Computed values

compound, symmetry, theory, calculated electronic band gap [eV]
CrMn2S6Sb, "P-3m1, trigonal", r²SCAN+rVV10, 0.0